First-principles data

HISS predicts that an As dangling bond (backed by two Ga and one In) with O in place of the As near the interface of Al2O3 on In0.5Ga0.5As(110) (1.0 Å deep in In0.5Ga0.5As from interface 2, the bottom (110) face of In0.5Ga0.5As in contact with Al2O3) (remark: one site in one model; shallow levels aren't counted; the defect moves or rebonds away from this site; a nearby site is lower; a lower state of another sort isn't counted; includes a wider rearrangement of the stack) has a stable charge with the Fermi level at the VBM of In0.5Ga0.5As of 0.00 e and a stable charge with the Fermi level at the CBM of In0.5Ga0.5As of -2 e.